Calculated properties

[r2SCAN] ZnTe:Al (F-43m, N_Al = 5.6×10²⁰ cm⁻³, 3.12% of Zn sites), periodic doping, neutral charge state, lattice vectors held at pristine r2SCAN+rVV10 values, SOC off (remark: the same calculation in HSE06 missed its lab check; the sampled k-points may miss some valleys): absorption-edge upshift ΔE (undoped host + jellium, same electron concentration n) = 0.623 eV, optical effective mass m*_opt of the dopant-free host with as many extra electrons and a uniform neutralizing background = 0.251 m_e, bare plasma frequency ω_p of the dopant-free host with equally many electrons in jellium = 1.75 eV
[TASK on r²SCAN geometries] ZnSe:Al (F-43m, N_Al = 6.9×10²⁰ cm⁻³, 3.12% of Zn sites), regularly spaced neutral dopants, constrained to the pristine r2SCAN cell, no SO coupling (remark: the same calculation in HSE06 missed its lab check; the sampled k-points may miss some valleys): absorption-edge upshift ΔE (undoped host + jellium, same electron concentration n) = 1.122 eV, optical effective mass m*_opt of the dopant-free host with as many extra electrons and a uniform neutralizing background = 0.409 m_e, bare plasma frequency ω_p of the dopant-free host with equally many electrons in jellium = 1.52 eV
[HSE06 on r²SCAN geometries] P-substituted ZnSe (F-43m, Se-site dopant fraction 6.25%, dopant concentration 1.4×10²¹ cm⁻³), regularly spaced neutral dopants, constrained to the pristine r2SCAN cell, no SO coupling (remark: this method missed its lab check): Burstein–Moss shift of the undoped host at the same hole concentration in the rigid-band approximation = 0.441 eV, plasma effective mass of holes (undoped host, rigid bands, same carrier density) = 0.693 m_e, unscreened plasma energy E_p for an equal density of holes in the frozen band structure of the undoped crystal = 1.65 eV
[HSE06 on r²SCAN geometries] InGaZnO4 (space group R3m) doped with 1.4×10²¹ cm⁻³ La on 11.1% of the Zn sites, Ga and Zn on separate crystal planes, periodically arranged neutral dopants, cell fixed to the undoped r2SCAN one, spin-orbit interaction omitted (remark: this method missed its lab check): ΔE_BM (pristine host, rigid-band model, equal electron density) = 1.341 eV, rigid-band electron optical effective mass of the undoped host at equal carrier density = 0.455 m_e, unscreened plasma frequency ħω_p (rigid-band model of the undoped host, same electron density) = 2.03 eV
[r2SCAN] CdTe (F-43m) with Cu on 6.25% of the Cd sites (9.0×10²⁰ cm⁻³), periodic array of neutral dopants, at the undoped r2SCAN+rVV10 lattice, no spin-orbit coupling (remark: the same calculation in HSE06 missed its lab check): Burstein–Moss shift of the undoped host at the same hole concentration in the rigid-band approximation = 0.386 eV, plasma effective mass of holes (undoped host, rigid bands, same carrier density) = 0.637 m_e, unscreened plasma energy E_p for an equal density of holes in the frozen band structure of the undoped crystal = 1.40 eV
[r2SCAN] InSb (F-43m) with Be on 6.25% of the In sites (9.0×10²⁰ cm⁻³), periodic array of neutral dopants, at the undoped r2SCAN+rVV10 lattice, no spin-orbit coupling (remark: the same calculation in HSE06 missed its lab check): Burstein–Moss shift of the undoped host at the same hole concentration in the rigid-band approximation = 0.615 eV, plasma effective mass of holes (undoped host, rigid bands, same carrier density) = 0.400 m_e, unscreened plasma energy E_p for an equal density of holes in the frozen band structure of the undoped crystal = 1.76 eV
[LAK on r²SCAN geometries] P-4m2 GaAlAs2 with 3.4×10²⁰ S atoms/cm³ occupying 1.56% of the As positions, ordered alloy, periodic dopants in charge state q = 0, undoped lattice parameters from r2SCAN, w/o SOC (remark: the same calculation in HSE06 missed its lab check; the sampled k-points may miss some valleys): absorption-edge upshift ΔE (undoped host + jellium, same electron concentration n) = 0.182 eV, optical effective mass m*_opt of the dopant-free host with as many extra electrons and a uniform neutralizing background = 0.311 m_e, bare plasma frequency ω_p of the dopant-free host with equally many electrons in jellium = 1.23 eV
[HSE06 on r²SCAN geometries] Hg-substituted InAs (F-43m, In-site dopant fraction 6.25%, dopant concentration 1.1×10²¹ cm⁻³), periodic doping, neutral charge state, lattice vectors held at pristine r2SCAN+rVV10 values, SOC off (remark: this method missed its lab check): Burstein–Moss shift of the undoped host at the same hole concentration in the rigid-band approximation = 0.592 eV, plasma effective mass of holes (undoped host, rigid bands, same carrier density) = 0.477 m_e, unscreened plasma energy E_p for an equal density of holes in the frozen band structure of the undoped crystal = 1.79 eV